First-principles data

SnCu3CdSiO8 [#160]
functional: DFT-PBEsol
c44: 39.30 GPa
max. atomic spin moment ms: 0.601 μB
Poisson's ratio (Voigt–Reuss–Hill average): 0.397
longitudinal sound speed in the polycrystalline material: 5.482 km/s
polycrystalline shear wave velocity: 2.268 km/s
θD from the mean sound velocity: 341.5 K

ordered Ge0.9Si0.1 [#160], biaxially strained by +1.5% in the (10-10) plane
functional: Tersoff (force field)
V/N: 22.9 Å^3/atom

HfAl2BaO6 [#123]
functional: DFT-PBE
θD from the mean sound velocity: 604.9 K

PtFe6Mn [#65], P = 4.5 GPa
functional: PET-OMat-S (machine-learned potential)
V/N: 11.8 Å^3/atom

Ba2AlTaO6 [P4/mmm]
functional: DFT-PBE
remark: doubtful: it includes the strain energy of another functional's geometry
formation energy from the elements: -2.90 eV atom⁻¹

SrAg4CdO4 [C2]
functional: MACE-MPA-0 (machine-learned potential)
Voigt–Reuss–Hill shear modulus: 7.81 GPa
Hill-averaged Young's modulus: 21.70 GPa
Poisson's ratio (Voigt–Reuss–Hill average): 0.390
longitudinal sound speed in the polycrystalline material: 2.682 km/s
polycrystalline shear wave velocity: 1.139 km/s
θD from the mean sound velocity: 143.2 K

NbYO4 [#115]
functional: vdW-DF
remark: doubtful
electron band mass: 0.65 m₀

HfSeS [#164], biaxially strained by +1.5% in the (0001) plane
functional: PBEsol0
computed Eg: 1.69 eV

ordered Mg0.375Zn0.25Cd0.375Se [#6]
functional: DFT-r2SCAN
electron band mass: 0.15 m₀

Ni3V4O6F6 [C2]
functional: PBE+U
computed gap between occupied and unoccupied bands at the sampled k-points (may overestimate the band gap, reported as 0 below 0.1 eV): 1.53 eV

MoZrCuO6 [#102]
functional: DFT-PBEsol
magnetization M: 0.11 μB per atom

WC-type CrC, biaxially strained by -3% in the (0001) plane
functional: DFT-PBE
V/N: 7.9 Å^3/atom